First-principles data

Within r²SCAN, CdRh₂Si(001) surface (#123) is found to have an electron work function of 3.78 eV.